Simulation summary

compound  system  theory  remark  result
α-cristobalite SiO2(101) with 4.9 single silanols per nm²  band of the Si-O stretch of OH bonded to Hf and Si (one mode per cell) at the reacting site after the step O-HfCl3* + iPrOH → O-HfCl2(OiPr)* + HCl (earlier: HfCl4 binds at O-H and loses Cl as HCl), 1.6 nm² cell  r2SCAN+rVV10  not checked against measurements; the product may have lower forms  infrared intensity (per cell, field normal to the surface) 43 km/mol
rock salt AlN with Mg on 12.5% of the cation sites and Zr on 12.5% of the cation sites  stress-free, one quasi-random Al36Mg6Zr6N48 cell  PBEsol  the same calculation in r2SCAN+rVV10 missed its lab check  energy relative to the wurtzite phase 75.9 meV per formula unit